{"formula": "a regular Al-O bond near the interface of amorphous Al2O3 on amorphous InGa3Zn2O8", "case": "1.9 Å into the amorphous Al2O3 from interface 1, total charge 0, reaction: Al-O + H2 → Al-H + H-O", "xc": "r²SCAN+rVV10", "remark": "one path at one site in one model; the bonds that change differ from those named; not checked against measurements", "EIS − E(site⁰) − E(H2, gas) [eV]": 1.54, "ΔETS vs. neutral site + H2(g) [eV]": 2.41}
{"formula": "regular Si-O bond near the a-SiO2/a-InGaZnO4 interface", "case": "0.4 Å into the amorphous InGaZnO4 from interface 1, total charge 0, reaction: Si-O + H2 → Si-H + H-O", "xc": "HISS", "remark": "one path at one site in one model; not checked against measurements", "EIS − E(site⁰) − E(H2, gas) [eV]": 0.97, "ΔETS vs. neutral site + H2(g) [eV]": 2.86, "final-state energy relative to the isolated neutral site and gas-phase H2 [eV]": 0.93}
{"formula": "regular Si-N bond near the interface of Si3N4 on the polar faces of GaN", "case": "1.1 Å into the amorphous Si3N4 from interface 2, the N face, (000-1), of GaN against Si3N4, total charge 0, reaction: Si-N + H2 → Si-H + H-N", "xc": "HISS", "remark": "one path at one site in one model; the bonds that change differ from those named; not checked against measurements", "EIS − E(site⁰) − E(H2, gas) [eV]": 0.14, "ΔETS vs. neutral site + H2(g) [eV]": 2.49, "final-state energy relative to the isolated neutral site and gas-phase H2 [eV]": 0.00}
{"formula": "V_O near the SiO2/4H-SiC interface, polar (0001) and (000-1) faces", "case": "0.9 Å into the amorphous SiO2 from interface 1, the Si face, (0001), of 4H-SiC against SiO2, total charge 0, reaction: Si-Si + H2 → Si-H + H-Si", "xc": "r²SCAN+rVV10", "remark": "one path at one site in one model; may include a change elsewhere in the stack; not checked against measurements", "EIS − E(site⁰) − E(H2, gas) [eV]": 0.69, "ΔETS vs. neutral site + H2(g) [eV]": 2.16, "final-state energy relative to the isolated neutral site and gas-phase H2 [eV]": -0.12}
{"formula": "O vacancy near the interface of a HfO2 and SiO2 bilayer on Si(001), HfO2 outermost", "case": "4.5 Å into the amorphous HfO2 from interface 2, the first interface of SiO2 with HfO2, total charge 0, reaction: the O vacancy + H2 → 2 H on its cations", "xc": "HSE", "remark": "one path at one site in one model; not checked against measurements", "EIS − E(site⁰) − E(H2, gas) [eV]": -0.01, "ΔETS vs. neutral site + H2(g) [eV]": 0.29, "final-state energy relative to the isolated neutral site and gas-phase H2 [eV]": -1.71}
{"formula": "O-vacancy defect near the interface of an amorphous Al2O3 film on amorphous In3GaZn2O8", "case": "1.4 Å into the amorphous Al2O3 from interface 2, total charge 0, reaction: the O vacancy + H2 → 2 H on its cations", "xc": "r²SCAN", "remark": "one path at one site in one model; the reactants have a lower arrangement; not checked against measurements", "EIS − E(site⁰) − E(H2, gas) [eV]": 0.75}
{"formula": "O-vacancy defect near the interface of an amorphous ZrO2 film on amorphous SiO2", "case": "0.3 Å into the amorphous ZrO2 from interface 1, total charge 0, reaction: the O vacancy + H2 → 2 H on its cations", "xc": "RPBE", "remark": "one path at one site in one model; the H2 is bound to the site; may include a change elsewhere in the stack; the reactants have a lower arrangement; not checked against measurements", "EIS − E(site⁰) − E(H2, gas) [eV]": 0.92}
{"formula": "regular Al-O bond near the a-HfO2/a-Al2O3 interface", "case": "0.3 Å into the amorphous Al2O3 from interface 2, total charge 0, reaction: among the atoms of Al-O + H2, a step that breaks H-H and forms Hf-H, Hf-H and O-H", "xc": "HSE", "remark": "one path at one site in one model; not checked against measurements", "EIS − E(site⁰) − E(H2, gas) [eV]": 0.65, "final-state energy relative to the isolated neutral site and gas-phase H2 [eV]": 1.49}
{"formula": "an O vacancy near the interface of amorphous HfO2 on amorphous SiO2", "case": "5.5 Å into the amorphous HfO2 from interface 1, total charge 0, reaction: the O vacancy + H2 → 2 H on its cations", "xc": "r²SCAN+rVV10", "remark": "one path at one site in one model; not checked against measurements", "EIS − E(site⁰) − E(H2, gas) [eV]": 0.28, "ΔETS vs. neutral site + H2(g) [eV]": 0.35, "final-state energy relative to the isolated neutral site and gas-phase H2 [eV]": -1.91}
{"formula": "regular Ga-O bond near the interface of Al2O3 on GaN(0001)", "case": "0.1 Å into the amorphous Al2O3 from interface 1, the Ga face, (0001), of GaN against Al2O3, total charge 0, reaction: Ga-O + H2 → Ga-H + H-O", "xc": "HSE", "remark": "one path at one site in one model; not checked against measurements", "EIS − E(site⁰) − E(H2, gas) [eV]": 0.93, "ΔETS vs. neutral site + H2(g) [eV]": 1.76, "final-state energy relative to the isolated neutral site and gas-phase H2 [eV]": 1.41}
{"formula": "ordinary Si-Si bond close to the interface of SiO2 with Si0.75Ge0.25(001) coherently strained to Si", "case": "1.6 Å into the Si0.75Ge0.25 from interface 1, total charge 0, reaction: Si-Si + H2 → Si-H + H-Si", "xc": "RPBE", "remark": "one path at one site in one model; the reactants have a lower arrangement; not checked against measurements", "EIS − E(site⁰) − E(H2, gas) [eV]": 1.07}
{"formula": "regular Al-O bond near the amorphous Al2O3/bixbyite In2O3(001) interface", "case": "2.8 Å into the amorphous Al2O3 from interface 1, total charge 0, reaction: Al-O + H2 → Al-H + H-O", "xc": "RPBE", "remark": "one path at one site in one model; the bonds that change differ from those named; not checked against measurements", "EIS − E(site⁰) − E(H2, gas) [eV]": 1.54, "ΔETS vs. neutral site + H2(g) [eV]": 2.36, "final-state energy relative to the isolated neutral site and gas-phase H2 [eV]": 1.86}